Calculated properties

[LAK on r²SCAN geometries] a-In–Ga–Zn–O with cation ratio In:Ga:Zn = 1:4:1, Ga atom (bonded to 4 O; 2.64 Å from the defect) at an O vacancy (charge +2; the missing O was bonded to 2 Ga and 1 Zn; nearest metals Ga at 2.3 Å, Zn at 2.4 Å, Ga at 2.6 Å, Ga at 3.5 Å and Ga at 3.6 Å) (remark: such values missed their lab check; a learned potential made the glass): NQCC C_Q for Ga-71 = 23.7 MHz
[DFT (r2SCAN)] amorphous Ga2O3, Ga atom (bonded to 4 O at 1.83 to 1.93 Å), defect-free, quenched sample 6 (remark: such values missed their lab check; a learned potential made the glass): NQCC C_Q for Ga-71 = 16.9 MHz, quadrupolar asymmetry = 0.43